First-principles data

compound & symmetry & theory & magnetization M [μB/atom] \\
\hline
Ni$_{2}$MnSi & Fm$\bar{3}$m & r²SCAN & 1.07 \\
Sc$_{2}$UO$_{6}$ & P4$_{2}$/mnm & r²SCAN & 0.00 \\
MnFeAl & P6$_{3}$/mmc & r2SCAN+rVV10 & 1.98 \\
La4Sb2Te & I4/mmm & r2SCAN+rVV10 & 0.00 \\
Sc$_{5}$SbSe$_{4}$ & R$\bar{3}$m & r2SCAN+rVV10 & 0.00 \\
HfMnGe & P$\bar{6}$2m & r²SCAN & 0.94 \\
NbFeSb & F$\bar{4}$3m & r²SCAN & 0.00 \\
Pt5TlP & P4/mmm & r²SCAN & 0.00 \\
Ca$_{4}$Te$_{3}$S & R3m & r²SCAN & 0.00 \\
CaLa2Te4 & I-42d & r2SCAN+rVV10 & 0.00 \\
Ca2Ir3Al9 & Cmcm & r²SCAN & 0.00 \\
rhombohedral perovskite LaCuO$_{3}$ & - & r2SCAN+U & 0.00 \\